| Compound | System | Theory | Remark | Result |
|---|---|---|---|---|
| beta-Ga₂O₃ (010) (clean surface) | C atom (in C4H10AlO; bonded to 3 H and C; 2.6 Å above the adsorbate-free surface's top heavy atom) of reacted AlMe2(OiPr) (split into C4H10AlO (on Ga and O) and CH3 (on Ga)), coverage 0.73 per nm² | r2SCAN on r2SCAN+rVV10 geometries | the surface is metastable, as it has a lower form; other products may be lower | atoms-in-molecules (AIM) charge on C in the ground state -0.04 e; Bader charge on core-ionised C, counting the hole's positive charge -1.11 e; screening electrons gained by the adsorbate with the core hole (Bader count, which overstates charge transfer) 0.15 |
| clean, symmetrically dimerized (2×1) diamond(100) surface | surface C atom (bonded to 3 C, and to C of the adsorbate; 0.1 Å above the adsorbate-free surface's top heavy atom; one of 3 alike) beside intact adsorbed acetylacetone (enol), coverage 0.99 per nm² | r2SCAN on r2SCAN+rVV10 geometries | at best metastable, as a reacted form is lower | atoms-in-molecules (AIM) charge on C in the ground state -0.03 e; Bader charge on core-ionised C, counting the hole's positive charge -0.91 e; initial-state C 1s CLS range over like atoms (max − min) 0.16 eV |
| 4H-SiC | missing silicon atom neighboring substitutional sulfur on the carbon site, 4H polytype, charge -2, on the Si site with 4 C at 1.88 to 1.89 Å and the C site with 4 Si at 1.88 to 1.90 Å | DFT-r2SCAN | - | average partial charge from Bader analysis of 3 carbon atoms 2.4 Å away from the defect center -2.62 e; average partial charge from Bader analysis of 3 silicon atoms 2.6 Å away from the defect center 2.68 e; Si Bader charge (one atom, 3.1 Å from the defect center) 2.75 e; average partial charge from Bader analysis of 5 silicon atoms 3.2 Å away from the defect center 2.74 e; average partial charge from Bader analysis of 3 silicon atoms 3.7 Å away from the defect center 2.75 e |
| pristine (001) facet of m-HfO₂ | C atom (bonded to 2 F and C, and to O of the surface) of intact adsorbed hexafluorobutadiene, coverage 0.95 per nm² | r2SCAN on r2SCAN+rVV10 geometries | the surface is metastable, as it has a lower form; at best metastable, as a reacted form is lower; a bond of the surface opens; less sure, as electrons probably drifted into a level that the hole pulls down | Bader charge on core-ionised C, counting the hole's positive charge 0.65 e; screening electrons gained by the adsorbate with the core hole (Bader count, which overstates charge transfer) 0.80 |